Simulation summary

## ordered Mg₀.₇₅Zn₀.₂₅O (space group R-3m)
LDA results
relative energy vs. the Pm-3m polymorph: 4.98 meV/atom

## KO₃Ta (space group Pm-3m), P4mm before relaxation
PET-OMat-S (machine-learned potential) results
relative energy vs. the Pm-3m polymorph: 0.00 meV/atom

## Pd₃Pt (space group Cmmm)
EAM (force field) results
relative energy vs. the Pm-3m polymorph: -7.86 meV/atom

## AuPd₃ (space group I4/mmm)
r2SCAN results
relative energy vs. the Pm-3m polymorph: 2.57 meV/atom

## Ni3Sn (space group P63/mmc)
HSE06 results
remark: doubtful: it includes the strain energy of another functional's geometry
relative energy vs. the Pm-3m polymorph: 6.03 meV/atom

## VZn₃ (space group Cmcm)
HSE06 results
remark: doubtful: it includes the strain energy of another functional's geometry
relative energy vs. the Pm-3m polymorph: 25.53 meV/atom